La₃MoO₆ in No. 148 / r²SCAN+U / computed minimum direct energy gap 2.96 eV
Nb₉MoO₂₅ in No. 5, (001) slab, outermost layer half a plane of O, subsurface Nb, O, half a plane of O and Nb / r²SCAN+U / work function φ 3.3 eV
La₄O₄Se₃ in No. 38, (010) slab, outermost layer 2 Se (out of La₄O₄Se₃), subsurface La₄O₄Se₂ (out of La₄O₄Se₃) and La₄O₄Se₃, from the bulk band edges / r²SCAN / ionisation energy 5.6 eV
ordered InAs₀.₅P₀.₅ in No. 115, C-for-P substitution, in the growth regime where the defect forms most readily / r²SCAN+rVV10 with HSE06 band edges / ΔEf(q = 0) with the Fermi energy at the VBM 2.97 eV / ΔEf(q = -1) with the Fermi energy at the VBM 2.99 eV
Y3Co4B4N3 in I4/mmm, (103) surface, ending in Y over Co / r²SCAN / work function φ 3.5 eV
ScTi₄N₅ in No. 71, (011) slab, outermost layer half a plane of N, subsurface Ti, N, Ti, N and Sc / r²SCAN / outward relaxation of surface N atoms relative to the slab center 0.01 Å
sulvanite-type copper vanadium telluride, Mg-for-Cu substitution / r²SCAN+rVV10 with HSE06 band edges (remark: further charges may be stable) / N_unpaired (q = +1) 0.00 / N_unpaired (q = 0) 1
Sc3Pt2Au in P4/mmm, (001) surface, ending in Au over Sc and, on the other side, ending in Sc over Pt, Sc and Pt / r²SCAN / mean E_surf 1.50 J/m2 / average isotropic surface stress (positive = tensile) 1.1 N/m
cubic yttria, interstitial H / r²SCAN / ε(+/-) − Ev 2.67 eV
eta2-CuAl, (511̄) slab, outermost layer CuAl₂, subsurface Cu₃Al / r²SCAN / directionally averaged tensile surface stress 2.2 N/m
Ca₄Bi₁.₄₆₇As₀.₅₃₃O in No. 139, random-alloy phase / r²SCAN+rVV10 / E_mix 8.3 meV atom⁻¹ / symmetric Margules parameter W 0.148 eV per shared site / calculated density 4.93 g/cm3 / (V − V_Vegard)/V_Vegard 0.4 %
Pb₃O(OH)₂I₂ in No. 12, (001) slab, outermost layer I, subsurface Pb / r²SCAN / surface formation energy 0.1 J/m2
orthorhombic calcium zirconium oxide, Fe-for-Zr substitution / r²SCAN with HSE06 band edges / ε(-/2-) − Ev 4.15 eV / Ec − ε(-/2-) 1.49 eV
Tl2MnF5·H2O in Cmcm, (010) surface, ending in 2 F over 2 Tl, from the bulk band edges / r²SCAN+U+rVV10 / conduction band minimum below the vacuum level 4.2 eV
Ga₂SnO₄ in No. 40, (100) slab, outermost layer half a plane of SnO, subsurface O, from the bulk band edges / r²SCAN / ionisation energy 6.8 eV
GdScO3 in Pnma, (100) surface, ending in 2 O over GdO / r²SCAN / surface formation energy 1.4 J/m2